First-principles data

1. orthorhombic Mg<sub>3</sub>La<sub>2</sub>YZn<sub>6</sub>In<sub>3</sub> (F222): SOGGA (remark: doubtful: it includes the strain energy of another functional's geometry) energy of mixing from MgLaZn2In and MgYZn2In in the F222 structure 2.067 meV/atom
2. MgNi3 (P-4m2), neutral Mg-on-Ni antisite (16-fold site), 24-atom cell, Mg-rich: optB88-vdW (remark: doubtful: it includes the strain energy of another functional's geometry) defect formation energy -1.30 eV
3. rhombohedral Mg<sub>2</sub>WMoO<sub>6</sub> (R3), Zn<sub>Mg</sub> (site 1 of 2), 1 in every 8 substituted: DFT-r2SCAN substitution energy 2.82 eV
4. monoclinic Rb<sub>2</sub>SrZn<sub>2</sub>Se<sub>4</sub> (C2/m): HLE16 mean electron mass 0.39 m_e
5. trigonal In<sub>2</sub>NP (P3m1), S<sub>N</sub> (site 1 of 3), 1 in every 9 substituted: r2SCAN+D3(BJ)-ATM (remark: doubtful) substitution energy -2.05 eV
6. orthorhombic Sc<sub>2</sub>S<sub>3</sub> (scandium(III) sulfide) (Fddd), (010) facet, film 5.1 angstroms in thickness: r2SCAN+rVV10 electron affinity 3.96 eV
7. monoclinic InGaTe<sub>3</sub> (Cc), (010) facet, film 12.8 angstroms in thickness: HSE12s computed smallest direct gap 1.594 eV
8. tetragonal Ti<sub>4</sub>Nb<sub>4</sub>Zn (I4/mmm): DFT (LDA) density of states within about 0.2 eV of the Fermi level 1.253 states/eV per atom